r2SCAN+rVV10 run on Na2BaCaBr6 (#146) finished: ΔE_f = -2.12 eV/atom
r2SCAN run on Ti4AgSi4 (#12) finished: ΔE_f = -0.58 eV/atom
r2SCAN run on K3YTe2O9 (P63/mmc) finished: ΔE_f = -1.97 eV/atom
r2SCAN run on VFeNiSi (#216) finished: ΔE_f = -0.35 eV/atom
r2SCAN run on WRu3Si2 (#123) finished: ΔE_f = -0.47 eV/atom
r2SCAN run on Cu4ZnS4 (#121) finished: ΔE_f = -0.34 eV/atom
r2SCAN run on Cu2Au8Zn3 (Cmmm) finished: ΔE_f = -0.06 eV/atom
r2SCAN run on CeB12H12 (#159) finished: ΔE_f = -0.32 eV/atom
r2SCAN run on Zr4AgSi4 (#12) finished: ΔE_f = -0.81 eV/atom
r2SCAN+rVV10 run on NaAu3ZrSe4 (#215) finished: ΔE_f = -0.64 eV/atom
r2SCAN+rVV10 run on K2PbUTe4 (P2/m) finished: ΔE_f = -1.05 eV/atom
r2SCAN+U+rVV10 run on Mg2VI6 (#162) finished: ΔE_f = -1.07 eV/atom
r2SCAN run on NaLaP2O7 (#62) finished: ΔE_f = -2.89 eV/atom
r2SCAN+rVV10 run on Ca3MgNi2 (#12) finished: ΔE_f = -0.05 eV/atom
r2SCAN run on La2Cr2C3 (#12) finished: ΔE_f = -0.19 eV/atom
r2SCAN run on Mg14HfZn (P-6m2) finished: ΔE_f = 0.04 eV/atom